DFT results

[MS0] NbMoCoAl₉ in P312, Nb_Al⁰ (site 1 of 4), vs. pure elements, 36 atoms/cell (remark: doubtful: it includes the strain energy of another functional's geometry): ΔEf = -0.5 eV
[HSE06] ordered Mg₀.₄Cd₀.₂Zn₀.₄Te in I4̄m2: formation enthalpy = -0.8 eV per atom
[PBEsol] TiNbCo₄Al₂ in P4̄m2, Ta_Ti, substituted fraction x = 1/4: average DOS within approximately ±0.4 eV of the Fermi level = 0.853 states/eV per atom
[MS2] ordered Mg₀.₅Cd₀.₅S(010) surface in Pmmn, 15.9 Å thick film: conduction band minimum below the vacuum level = 3.7 eV